With DFT (r2SCAN), we obtain for KScTe2 [R-3m] an optical permittivity ε_opt of 7.02, a lowest optical phonon frequency ω_opt(Γ) of 93 1/cm, a highest phonon frequency at Γ with the non-analytical term correction of 248 1/cm, a lowest polar phonon frequency of 97 1/cm and a static birefringence of 1.33.

Calculations on YTiNbO6 [P2_1/m] with DFT (r2SCAN) yield an optical permittivity ε_opt of 5.34, a lowest optical phonon frequency of -124 1/cm and a highest phonon frequency at Γ with the non-analytical term correction of 874 1/cm.

Calculations on NbO2Cl [Ama2] with DFT (r2SCAN) yield an optical permittivity ε_opt of 4.93.

Calculations on TlInSe2 [R-3m] with DFT (r2SCAN) yield an optical permittivity ε_opt of 10.80, a lowest optical phonon frequency ω_opt(Γ) of 40 1/cm, a highest phonon frequency at Γ with the non-analytical term correction of 200 1/cm, an average Born effective charge of In of 4.28 e and a maximum principal refractive index n_max of 3.59.